First-principles data

At the HSE level, N on Si's site near the interface of SiO2 on the polar faces of 4H-SiC (0.6 Å into the 4H-SiC from interface 2, the C face, (000-1), of 4H-SiC against SiO2, at a site bonded to 4 C) (remark: one site in one model; one charge is only metastable; includes a wider rearrangement of the stack; its depth differs with its charge; this method missed its lab check; includes rebonding) shows a vertical level above valence band of 4H-SiC (charge +3 to +2) of 0.97 eV, a relaxation energy after the vertical transition (charge +3 to +2) of 2.36 eV and a mass-weighted displacement ΔQ between the charge states (+3/+2) of 6.7 amu^½ Å.